Ni₄PtCo₅Fe₂ (space group No. 2)
functional: HSE06
remark: doubtful: it includes the strain energy of another functional's geometry
FePt₃Ni₂–FeCo₃Ni₂ mixing energy (P1̄ endmembers as reference): -7.998 meV/atom

Ni₄Pt₃Co₃Fe₂ (space group No. 2)
functional: MACE-MPA-0 (machine-learned potential)
FePt₃Ni₂–FeCo₃Ni₂ mixing energy (P1̄ endmembers as reference): -5.373 meV/atom